Simulation summary

| compound | space group | functional | remark | energy of mixing from PdCuSn and AuCuSn in the P4/nmm structure [meV/atom] |
|---|---|---|---|---|
| tetragonal Sn4Cu4Au3Pd | #107 | OFR2 | doubtful: it includes the strain energy of another functional's geometry | 1.208 |
| orthorhombic Sn2Cu2AuPd | #74 | r2SCAN meta-GGA | - | 3.585 |